DFT results

Ca₂Ni₇GaP₃ (space group I-4m2, No. 119) | r2SCAN meta-GGA | ΔEf: -0.71 eV per atom
Na₂In₂B₂P₄O₁₆(OH)₂ (space group P2₁/c, No. 14) | r2SCAN meta-GGA | ΔEf: -2.27 eV per atom
Fe₆RhIr₅ (space group Cmmm, No. 65) | r2SCAN meta-GGA | ΔEf: -0.20 eV per atom
Pd₂₀Sb₇ (space group R-3, No. 148) | r2SCAN meta-GGA | ΔEf: -0.44 eV per atom
Ti4VGa3 (space group I4/mmm) | r2SCAN meta-GGA | ΔEf: -0.43 eV per atom
In₂PoS₂ (space group I4₁md, No. 109) | r2SCAN+rVV10 | ΔEf: -0.58 eV per atom
RbGa₃ (space group I-4m2, No. 119) | r2SCAN meta-GGA | ΔEf: -0.23 eV per atom
Y₃Rh₉Sn₃Ge₂ (space group P-62m, No. 189) | r2SCAN meta-GGA | ΔEf: -0.84 eV per atom
FrLiMoO4 (space group F-43m) | r2SCAN+U | ΔEf: -2.23 eV per atom
SrPtAuSb2 (space group P21/m) | r2SCAN meta-GGA | ΔEf: -0.77 eV per atom
RbEuMo₂O₈ (space group P4/nnc, No. 126) | r2SCAN meta-GGA | ΔEf: -2.48 eV per atom
Ca₂InBi₃ (space group C2/c, No. 15) | r2SCAN+rVV10 | ΔEf: -0.56 eV per atom